{"formula": "SrTb2Se4", "sg": "Pnma", "xc": "r²SCAN+rVV10", "electron DOS mass mde [m₀]": 0.57, "conduction-band effective DOS at 300 K [per cm³]": 1.1e+19, "energy difference between the first and second conduction bands [eV]": 0.23, "hole effective mass mp* [m₀]": 0.73, "density of states effective mass of holes [m₀]": 1.1, "valence band effective density of states Nv at 300 K [per cm³]": 3.1e+19}
{"formula": "Pb2PdCl6", "sg": "P2_1/c", "xc": "r²SCAN+rVV10", "electron DOS mass mde [m₀]": 9.5, "conduction-band effective DOS at 300 K [per cm³]": 7.3e+20, "energy difference between the first and second conduction bands [eV]": 0.00, "hole effective mass mp* [m₀]": 4.7, "density of states effective mass of holes [m₀]": 7.1, "valence band effective density of states Nv at 300 K [per cm³]": 4.8e+20}
{"formula": "EuHfSi2O7", "sg": "C2", "xc": "r2SCAN meta-GGA", "electron DOS mass mde [m₀]": 0.31, "conduction-band effective DOS at 300 K [per cm³]": 4.4e+18, "energy difference from the first conduction band to the next with the same spin [eV]": 0.41, "energy separation to the opposite-spin conduction band minimum [eV]": 0.19, "density of states effective mass of holes [m₀]": 42, "valence band effective density of states Nv at 300 K [per cm³]": 6.9e+21}
{"formula": "KZnSb", "sg": "P63/mmc", "xc": "r²SCAN+rVV10", "electron DOS mass mde [m₀]": 0.19, "conduction-band effective DOS at 300 K [per cm³]": 2.1e+18, "energy difference between the first and second conduction bands [eV]": 0.00, "hole effective mass mp* [m₀]": 0.34, "density of states effective mass of holes [m₀]": 0.88, "valence band effective density of states Nv at 300 K [per cm³]": 2.1e+19}